First-principles data

HSE06 run on ZnMgSi2As4 in I-4, no. 82 finished: computed band gap = 1.79 eV
r2SCAN run on Ti4Sr3Cs2O11F2 in Fmm2, no. 42 finished: density = 5.07 g/cm³, energy above competing phases = 22 meV/atom, cohesive energy = 5.97 eV/atom
r2SCAN run on Nb4SiC3 in P63/mmc, (10-12) surface finished: surface energy = 2.17 J/m²
r2SCAN run on AlAuPd2 in P4/mbm, no. 127 finished: bulk modulus = 166 GPa
r2SCAN run on FeTcTi2 in P4/mmm, no. 123, (210) surface finished: surface energy = 2.71 J/m²
r2SCAN run on Sn10In12Y2PTe23 in Imm2, no. 44, (010) surface (remark: on the Y2In6Sn4PTe11 side of (010), O next to Y, H to P and Y) finished: barrier to splitting adsorbed H2O in r2SCAN = 0.61 eV, transition-state energy for splitting H2O in r2SCAN = -0.29 eV
r2SCAN run on Mg2LaSrO3F3 in Pmc2_1, no. 26, (210) surface finished: surface energy = 1.10 J/m²
r2SCAN run on BiAl2Sb in I-42d, no. 122, (110) surface finished: adsorption energy of whole NH3 in r2SCAN = -1.38 eV
r2SCAN run on GaB4As5 in I-4 finished: bulk modulus = 122 GPa
the study of adsorption in BEEF-vdW (on RPBE's structures) run on γ-Nb4N3 in I4/mmm, no. 139, (100) surface finished: spread of the adsorption energy of CO over BEEF-vdW's ensemble = 0.33 eV
r2SCAN+rVV10 run on VTiTe2 in P-3m1, no. 164 finished: volume = 23.0 Å³ per atom
r2SCAN run on TiC in P6_3/mmc, no. 194 finished: density = 4.81 g/cm³, energy above competing phases = 151 meV/atom, cohesive energy = 6.98 eV/atom, states at Fermi level = 0.21 per eV per atom [expt.: TiC (Fm-3m): density = 4.9 g/cm³ (fibre); TiC (rock salt, Fm-3m): cohesive energy = 7.3 eV per atom]